First-principles data

With SevenNet-0 (machine-learned potential), we obtain for BaPdAlSi2 (I-4m2) a lowest Γ-point phonon frequency excluding acoustic modes (imaginary reported as negative) of -36.02 1/cm.